1. α-GaN, P$_{\mathrm{N}}$-V$_{\mathrm{N}}$, net spin 1 μB at charge +2 and 0 μB at charge +1: r²SCAN (remark: one charge is never the lowest (negative U); one charge would lose its carrier to a band) mass-weighted displacement ΔQ between the charge states (+2/+1) 3.11 amu^½ Å, largest displacement of an atom between the charge states (+2/+1) 0.22 Å
2. C [Fd-3m], Si on C's site next to interstitial H, net spin 1 μB at charge 0 and 0 μB at charge -1, in a metastable form at charge -1: HISS (remark: the pair isn't bound at some charges) mass-weighted displacement ΔQ between the charge states (0/-1) 0.37 amu^½ Å, largest displacement of an atom between the charge states (0/-1) 0.05 Å
3. cubic O$_3$Y$_2$ [Ia$\bar{3}$], Sb$_{\mathrm{Y}}$ center, on the Y site with 6 O neighbours at a mean 2.28 Å, net spin 1 μB at charge -1 and 0 μB at charge -2: HSE (remark: one charge is never the lowest (negative U)) mass-weighted displacement ΔQ between the charge states (-1/-2) 3.35 amu^½ Å, largest displacement of an atom between the charge states (-1/-2) 0.25 Å
4. 3C-SiC [F-43m], Cl on C's site, net spin 1 μB at charge +2 and 0 μB at charge +1: HISS mass-weighted displacement ΔQ between the charge states (+2/+1) 0.28 amu^½ Å, largest displacement of an atom between the charge states (+2/+1) 0.02 Å
5. cubic Sc2O3 [Ia-3], vacancy of Sc, on the Sc site with 6 O neighbours at a mean 2.12 Å, net spin 0 μB at charge +1 and 1 μB at charge 0: r²SCAN (remark: the spin is unsure; may be a broken-symmetry spin state) mass-weighted displacement ΔQ between the charge states (+1/0) 1.56 amu^½ Å, largest displacement of an atom between the charge states (+1/0) 0.13 Å
6. zinc-blende GeSi [F$\bar{4}$3m], Sb$_{\mathrm{Si}}$-V$_{\mathrm{Si}}$, an ordered alloy, net spin 2 μB at charge -1 and 1 μB at charge -2: r²SCAN (remark: the same atoms are lower as another defect; the spin is unsure; it has rearranged away from the named sites) mass-weighted displacement ΔQ between the charge states (-1/-2) 13.55 amu^½ Å, largest displacement of an atom between the charge states (-1/-2) 1.41 Å
7. zinc-blende AsGa [F$\bar{4}$3m], Zr$_{\mathrm{Ga}}$ center, net spin 0 μB at charge +1 and 1 μB at charge 0: DD-r2SCAN mass-weighted displacement ΔQ between the charge states (+1/0) 1.29 amu^½ Å, largest displacement of an atom between the charge states (+1/0) 0.03 Å
8. β-Ga$_2$O$_3$ [C2/m], Ca$_{\mathrm{Ga}}$ center, on the Ga site with 6 O neighbours at a mean 2.00 Å, net spin 2 μB at charge +1 and 1 μB at charge 0, in a metastable form at charge 0: DD-r2SCAN mass-weighted displacement ΔQ between the charge states (+1/0) 2.85 amu^½ Å, largest displacement of an atom between the charge states (+1/0) 0.23 Å
9. interstitial O near the interface of Al2O3 on Ge(001), 0.6 Å into the Ge from interface 2, the lower (001) face of Ge against Al2O3, bonded to 2 Ge at charge 0, bonded to 1 Al + 2 Ge at charge -2: HSE (remark: one site in one model; one charge is only metastable; not converged with the cell's size; this method missed its lab check; includes rebonding) mass-weighted displacement ΔQ between the charge states (0/-2) 12.0 amu^½ Å
10. HfSiO4 [I41/amd], Si on Hf's site, net spin 1 μB at charge +1 and 0 μB at charge 0: HSE (remark: the same atoms are lower as another defect) mass-weighted displacement ΔQ between the charge states (+1/0) 2.50 amu^½ Å, largest displacement of an atom between the charge states (+1/0) 0.13 Å
11. m-HfO$_2$, Mg$_{\mathrm{Hf}}$-V$_{\mathrm{O}}$, on the O site with 3 Hf neighbours at a mean 2.08 Å, net spin 1 μB at charge +1 and 0 μB at charge 0: HSE (remark: one charge is never the lowest (negative U)) mass-weighted displacement ΔQ between the charge states (+1/0) 3.27 amu^½ Å, largest displacement of an atom between the charge states (+1/0) 0.25 Å
12. alpha-quartz O$_2$Si, C$_{\mathrm{Si}}$-F$_{\mathrm{i}}$, net spin 1 μB at charge -2 and 0 μB at charge -3: HISS (remark: it has rearranged away from the named sites; the pair isn't bound at some charges; an unsure charge correction) mass-weighted displacement ΔQ between the charge states (-2/-3) 15.27 amu^½ Å, largest displacement of an atom between the charge states (-2/-3) 1.71 Å
13. zircon (O$_4$SiZr), N$_{\mathrm{O}}$ center, net spin 1 μB at charge +2 and 0 μB at charge +1, in a metastable form at charge +1: HISS (remark: one charge is never the lowest (negative U); the same atoms are lower as another defect) mass-weighted displacement ΔQ between the charge states (+2/+1) 1.84 amu^½ Å, largest displacement of an atom between the charge states (+2/+1) 0.11 Å
14. cuprite Cu$_2$O, Mg$_{\mathrm{Cu}}$ center, net spin 1 μB at charge 0 and 0 μB at charge -1, in a metastable form at charge 0: r²SCAN (remark: one charge would lose its carrier to a band) mass-weighted displacement ΔQ between the charge states (0/-1) 2.51 amu^½ Å, largest displacement of an atom between the charge states (0/-1) 0.16 Å
15. 3C-GaP, As$_{\mathrm{Ga}}$ center, net spin 0 μB at charge 0 and 1 μB at charge -1: DD-r2SCAN mass-weighted displacement ΔQ between the charge states (0/-1) 5.05 amu^½ Å, largest displacement of an atom between the charge states (0/-1) 0.54 Å
16. rhombohedral LaAlO3 [R-3c], vacancy of O, net spin 0 μB at charge +2 and 1 μB at charge +1: r²SCAN mass-weighted displacement ΔQ between the charge states (+2/+1) 2.67 amu^½ Å, largest displacement of an atom between the charge states (+2/+1) 0.13 Å
17. GaInO$_4$Zn [P2/m], Sn$_{\mathrm{In}}$-O$_{\mathrm{i}}$, with its cations ordered, on the In site with 6 O neighbours at a mean 2.19 Å, net spin 1 μB at charge 0 and 0 μB at charge -1: r²SCAN (remark: one charge is never the lowest (negative U); it has rearranged away from the named sites; the pair isn't bound at some charges) mass-weighted displacement ΔQ between the charge states (0/-1) 7.33 amu^½ Å, largest displacement of an atom between the charge states (0/-1) 0.91 Å
18. wurtzite ZnO [P63mc], Te on O's site, net spin 0 μB at charge +2 and 1 μB at charge +1: r²SCAN (remark: one charge would lose its carrier to a band) mass-weighted displacement ΔQ between the charge states (+2/+1) 7.87 amu^½ Å, largest displacement of an atom between the charge states (+2/+1) 0.84 Å
19. diamond cubic Si, Se$_{\mathrm{Si}}$-Cl$_{\mathrm{i}}$, net spin 0 μB at charge +1 and 1 μB at charge 0: DD-r2SCAN (remark: it has rearranged away from the named sites) mass-weighted displacement ΔQ between the charge states (+1/0) 0.47 amu^½ Å, largest displacement of an atom between the charge states (+1/0) 0.04 Å
20. zinc-blende AlAs [F$\bar{4}$3m], Ge$_{\mathrm{Al}}$ center, net spin 0 μB at charge +1 and 1 μB at charge 0: HISS mass-weighted displacement ΔQ between the charge states (+1/0) 1.79 amu^½ Å, largest displacement of an atom between the charge states (+1/0) 0.09 Å
21. O interstitial near the amorphous HfO$_2$/amorphous Al$_2$O$_3$ interface, 1.9 Å into the amorphous Al2O3 from interface 1, bonded to 1 Al + 2 Hf at charge +2, bonded to 2 Al + 1 Hf at charge -2: HSE (remark: one site in one model; the glass itself may hold the carrier; the defect moves or rebonds away from this site; not converged with the cell's size; its depth differs with its charge; this method missed its lab check; includes rebonding) mass-weighted displacement ΔQ between the charge states (+2/0) 20.5 amu^½ Å
22. argutite (GeO$_2$), N$_{\mathrm{O}}$ center, net spin 0 μB at charge +5 and 1 μB at charge +4, in a metastable form at charge +4: DD-r2SCAN (remark: it has rearranged away from the named sites; the same atoms are lower as another defect; an unsure charge correction) mass-weighted displacement ΔQ between the charge states (+5/+4) 2.61 amu^½ Å, largest displacement of an atom between the charge states (+5/+4) 0.27 Å
23. rock-salt MgO, V$_{\mathrm{Mg}}$ center, net spin 2 μB at charge 0 and 1 μB at charge -1: HSE mass-weighted displacement ΔQ between the charge states (0/-1) 1.50 amu^½ Å, largest displacement of an atom between the charge states (0/-1) 0.14 Å
24. β-Si3N4 [P63/m], Ti on Si's site next to interstitial H, net spin 0 μB at charge -1 and 1 μB at charge -2: HSE mass-weighted displacement ΔQ between the charge states (-1/-2) 1.19 amu^½ Å, largest displacement of an atom between the charge states (-1/-2) 0.12 Å